Calculated properties

r²SCAN predicts that amorphous Hf56Ta44 oxide (remark: a learned potential made the glass) has a static dielectric constant of 17.756. r²SCAN predicts that amorphous Si62N38 at 2.332 g/cm³ (remark: a learned potential made the glass) has a static dielectric constant of 11.505. r²SCAN predicts that SiH glass (density 1.691 g/cm³) (remark: a learned potential made the glass) has a static dielectric constant of 7.784. r²SCAN gives amorphous Ge29Sn27In23Zn21 oxide (remark: a learned potential made the glass) a static dielectric constant of 13.262.